formula  space group  system  method  remark  result
tetragonal Nb<sub>5</sub>MoSn<sub>2</sub>  #115  -  TM  -  calculated E<sub>g</sub> 0.00 eV
hexagonal ZrRhPt  #194  -  HSE06  -  min. optical phonon freq. at Γ (imag. as negative) 60.54 cm^-1
NbAlN2  P3m1  -  r2SCAN  -  cell volume per atom 12.0 Å³/atom
trigonal Li<sub>3</sub>LaAs<sub>2</sub>  #164  -  PET-OMat-S (machine-learned potential)  -  cell volume per atom 19.3 Å³/atom
orthorhombic MoPt<sub>2</sub>  #71  ε<sub>biax</sub> = -0.8% in the (100) plane  HSE06  without LO-TO splitting  maximum zone-center phonon frequency (no LO-TO splitting) 195 cm^-1
tetragonal Ca<sub>3</sub>SnS<sub>4</sub>  #123  -  LDA  doubtful: the gap is so narrow that the bands may be inverted  electron band mass 0.08 m₀
cubic B<sub>4</sub>As<sub>3</sub>P  #215  -  PBEsol  -  incompressibility 148 GPa
MgCd3S2Te2  Fmm2  -  HSE06  -  calculated E<sub>g</sub> 1.70 eV
NbIrCo2  P4/mmm  -1.6% biaxial strain in the (110) plane  LDA  -  density of states within about 0.2 eV of the Fermi energy 0.865 states/eV per atom; ⟨v<sub>F</sub>⟩ 3.181 10⁵ m/s; energy relative to the unstrained structure 12.44 meV/atom; average in-plane normal stress (+ tensile, − compressive) -9.930 GPa
rhombohedral Pt<sub>3</sub>S<sub>8</sub>  #148  -  LAK  doubtful: it includes the strain energy of another functional's geometry  formation energy per atom -0.20 eV/atom
cubic MnZrF6  Fm-3m  -0.5% biaxial strain in the (001) plane  r2SCAN  -  net magnetic moment μ 0.62 Bohr magnetons per atom
rhombohedral ZnGa<sub>4</sub>P<sub>4</sub>S  #160  -  MACE-MPA-0 (machine-learned potential)  -  min. optical phonon freq. at Γ (imag. as negative) 51.38 cm^-1
trigonal SrInAs  #156  -  WC  -  electron band mass 0.20 m₀
orthorhombic GaB<sub>2</sub>P<sub>3</sub>  #44  -  MS-PBEl  -  calculated minimum vertical band gap 1.146 eV
cubic Ti<sub>6</sub>CuPd  #200  -  PBEsol  -  formation energy per atom -0.23 eV/atom
orthorhombic LiCuIn<sub>2</sub>Te<sub>2</sub>Se<sub>2</sub>  #42  -  LDA  -  cell volume per atom 27.2 Å³/atom
C4SiGe5  Cm  -  PBEsol  -  cell volume per atom 13.4 Å³/atom
tetragonal B<sub>2</sub>Al<sub>3</sub>As<sub>5</sub>  #119  -  OFR2  -  cell volume per atom 18.9 Å³/atom
orthorhombic Sc<sub>2</sub>GaAl  #51  -  BEEF-vdW  -  formation energy per atom -0.51 eV/atom
rhombohedral Cd<sub>3</sub>HgS<sub>2</sub>Se<sub>2</sub>  #160  -  DD-r2SCANH  -  calculated minimum vertical band gap 1.196 eV
HfPdCuGa2  I-4m2  -  PBEsol  -  min. optical phonon freq. at Γ (imag. as negative) 81.01 cm^-1
monoclinic BaSrAu<sub>4</sub>Ag<sub>2</sub>Zn<sub>4</sub>  #12  at 6 GPa  BEEF-vdW  -  density of states within about 0.4 eV of the Fermi energy 0.348 states/eV per atom
tetragonal TlInSeCl<sub>6</sub>  #82  ε_[001] = -0.8%, uniaxial  LDA  -  energy relative to the unstrained structure 0.115 meV/atom; longitudinal stress in uniaxial tension (+) or compression (−) -0.217 GPa
hexagonal BaAuSn  #194  -  r2SCAN  -  c-axis resistivity scaling figure of merit (ρ<sub>0λ</sub>) 66.74 10⁻¹⁶ Ω m²